| compound | system | functional | remark | infrared intensity per cell for polarization perpendicular to the surface [km/mol] |
|---|---|---|---|---|
| SiO₂(101) (α-cristobalite, 4.9 single silanols/nm²) | band of the symmetric N-H stretch of NH2 bonded to Hf (one mode per cell) at the reacting site after the step O-HfBr3* + NH3 → O-HfBr2(NH2)* + HBr (earlier: HfBr4 binds at O-H and loses Br as HBr), 1.6 nm² supercell | HSE06-D3(BJ) | not checked against measurements; the product may have lower forms | 1.8 |